DFT results

According to DFT-r2SCAN, CeNi<sub>2</sub>Al in P6<sub>3</sub>/mmc has a net magnetic moment μ of 0.0 μB per atom.
In experiments on LiAlSiO4 (low eucryptite, trigonal), the density is 2.67 g/cm³ (293 K). At the DFT-r2SCAN level, LiAlSiO4 in Pna21 shows a D<sub>calc</sub> of 1.95 g/cm³, a decomposition energy (negative if stable) of 48 meV per atom and a crystal binding energy relative to isolated atoms of 6.02 eV/atom.
According to DFT-HSE06, CsHgCl<sub>3</sub> in I4/mcm has a theoretical E<sub>gap</sub> of 1.4 eV.
According to DFT-r2SCAN, LuRhAs in P-62m has an incompressibility of 144 GPa.